DFT results

r2SCAN predicts that the Σ73 (981)[-111] symmetric tilt grain boundary in bcc W has a shortest tungsten-tungsten distance of 2.48 Å.